First-principles data

r²SCAN on r²SCAN+rVV10 geometries gives a free-standing (111) film of 6 cation layers cut from monoclinic (P21/c) ZrO2 (bare, doped with 1 Ti for Zr per 49 Å² cell, dopants in the second cation layer) (remark: the same calculation in r2SCAN+rVV10 missed its lab check) a Ti segregation energy relative to the film centre (negative if favourable) of -0.161 eV per Ti.